Computed values

r2SCAN run on Zn2SrAs2 in P-3m1 finished: bulk modulus B0 = 62 GPa
r2SCANh run on Sn8O40S7Se in C2 finished: calculated band gap = 4.56 eV
r2SCAN+U+rVV10 run on Cu3SiO4 in Cccm finished: calculated density = 4.75 g/cc, energy relative to competing phases = 77 meV atom⁻¹
r2SCAN run on La2N2S in C2/c finished: shear modulus μ = 55 GPa, modulus of elasticity = 137 GPa